DFT results

When an O atom (bonded to 2 Ga and 1 Zn; to 2 Ga and 2 Zn without the defect; 2.93 Å from the defect) at interstitial H (charge +1; as a hydroxyl; nearest metals Zn at 2.6 Å, Zn at 2.6 Å, In at 2.8 Å, In at 2.9 Å and Ga at 3.2 Å) in a-InGaZnO₄ at a low density of 5.24 g/cm³ is calculated with LAK on r2SCAN geometries (remark: such values missed their lab check; a learned potential made the glass), the quadrupole coupling C_Q of ¹⁷O is 5.36 MHz.
When the reaction O-H* + Ru(acac)2(CO)2 → O-Ru(acac)(CO)2* + Hacac (Ru(acac)2(CO)2 = bis(acetylacetonato)dicarbonylruthenium) at a full inhibitor layer of acetic acid (bound by AcOH + OH* → C2H3O2* + H2O; 3.4 per nm²) on a-SiO₂ slab with 4.1 surface OH per nm² (1.45 nm² surface unit cell, gas-phase pressure of 10 Pa) is calculated with transition-state theory on optB88-vdW//r2SCAN+rVV10 (remark: not checked against measurements; crowded by its periodic images; from a constrained structure, not a true saddle; one patch of a glass that a learned potential made; other bonds change too; the slab has a lower form; with estimated vibrations), the log10 of the rate constant of the reaction from the adsorbed state in s⁻¹ (250 °C) is -10.5.